Calculated properties

crystal, symmetry, theory, remark, energy of mixing from Ca6GeO8 and Sr6GeO8 in the Fm-3m structure [meV/atom]
tetragonal Sr₂Ca₄GeO₈, No. 139, r²SCAN+D3(BJ)-ATM, doubtful: it includes the strain energy of another functional's geometry, 39.16